{"compound": "interstitial F in amorphous In-Ga-Zn oxide (In:Ga:Zn = 5:1:3)", "system": "at a site where it rests at charge -1 as a fluoride ion, with F bonded to In at 2.12 Å, Zn at 2.12 Å, Fermi level at the conduction band minimum, against ½F2", "method": "HSE06 (relaxed in HSE06)", "remark": "a learned potential made the glass; not checked against measurements; one site in one model", "formation energy (charge -1) [eV]": -3.45}
{"compound": "the aqueous equilibrium [Al(H2O)6]³⁺ + HO2⁻ ⇌ [Al(HO2)(H2O)5]²⁺ + H2O", "system": "ligand, in any protonation state: peroxide", "method": "LC-ωPBE-D3(BJ)/SMD//B3LYP-D4 with no outer waters", "remark": "the same calculation in ωB97M-V/SMD missed its lab check; the method's mean absolute error on like measurements is 8.8 log units", "log10 of the binding constant at 25 °C": 18.3}